DFT results

According to r2SCAN+rVV10, the reaction Al(CH3)3(g) → Al(CH3)2* + CH3* (dissociative adsorption; Al(CH3)2 goes to the N atom and CH3 to the Al atom) at two top atoms that face each other across a trough (bare Al and bare N) on clean AlN(10-10) (1.23 nm² cell) (remark: the saddle may be that of another motion) has a Bader charge of the reacting N atom at the transition state of -2.52 e and a Bader charge of the reacting C atom at the transition state of -0.81 e.